Simulation summary

DFT-PBEsol predicts that the (100) surface of SrIrNiSb2 (P4/nmm) (13.6 Å film) has a calculated VBM–CBM gap of 0.00 eV.

DFT-HSE06 predicts that the (100) surface of Zr$_{4}$TiZn (Cmmm) (10.8 Å film) has a work function Φ of 3.65 eV.

DFT-r2SCAN gives Re$_\text{Ir}$ in A15 Ti$_{3}$Ir (Pm$\bar{3}$n) (1 in 8) a substitutional energy of 1.88 eV.

DFT-HSE06 gives V$_\text{Cl}^{×}$ in Cs$_{2}$SnCl$_{2}$I$_{2}$ (I4/mmm) (35-atom cell, from the pure elements) a formation energy of 3.15 eV.

HLE17 gives a neutral Pd vacancy (site 1 of 2) in Pd6CuGa (P4/mmm) (32-atom cell) a near-Fermi-level density of states (DOS, window half-width ≈ 0.4 eV) of 0.716 states/eV per atom.

DFT-PBEsol gives the (100) surface of MnNiCu$_{2}$ (I4/mmm) (3.5 Å film) a surface energy γ of 2.06 J m⁻².

HSE12s gives Y$_\text{i}^{×}$ in Mg$_{3}$Y$_{3}$PdCuGa (P3) (27-atom cell) a near-Fermi-level density of states (DOS, window half-width ≈ 0.4 eV) of 0.541 states/eV per atom.

DFT-HSE06 gives Kr$_\text{i}^{×}$ in Ca$_{6}$InO$_{8}$ (Fm$\bar{3}$m) (30-atom cell) a near-Fermi-level density of states (DOS, window half-width ≈ 0.4 eV) of 0.232 states/eV per atom.

DFT-r2SCAN predicts that Cu$_{4}$Zn$_{3}$Al$_{2}$ (P$\bar{3}$m1) has a length of lattice vector a of 4.153 angstrom, a unit-cell edge length c of 7.700 angstrom, a density ρ of 7.280 g/cm³, an average nearest-neighbor distance of 2.515 angstrom and a closest atom–atom distance of 2.496 angstrom.

DFT-r2SCAN predicts that Hg substituting for Cd (site 2 of 2) in BeCd3S4 (I-42m) (1 in 12) has a length of lattice vector a of 5.636 angstrom, a unit-cell edge length c of 11.12 angstrom, a mean dopant-site bond length (CN = 4) of 2.556 angstrom and a per-atom volume change ΔV/V$_{0}$ of 0.147 %.

DFT (LDA) predicts that HfTaV$_{2}$S$_{8}$ (P2/m) has a calculated VBM–CBM gap of 0.00 eV.

WC predicts that a (100) film of TlHBr2 (about 7 Å thick (on the ordered crystal's own axes), with Cl for the outermost Br) has an ionization potential of 6.20 eV.

DFT-PBEsol predicts that Co$_\text{Ru}$ in LaYRu$_{4}$ (F$\bar{4}$3m) (1 in 16) (remark: doubtful) has a total spin magnetic moment of the cell of 0.706 μ_B and a largest single-site spin moment (m$_{max}$) of 0.844 μ_B.

DFT-PBEsol gives the (100) surface of UAsTe (P4/nmm) (8.1 Å film) a surface energy γ of 1.01 J m⁻².

DFT-r2SCAN predicts that a neutral Co vacancy in Rb2CoNi2S4 (Fmmm) (36-atom cell, from the pure elements) has a formation energy of 1.69 eV.

DFT-r2SCAN gives the (11$\bar{2}$0) surface of Sn$_{2}$Ge$_{3}$C (P3m1) (5.9 Å film) a surface energy γ of 0.64 J m⁻².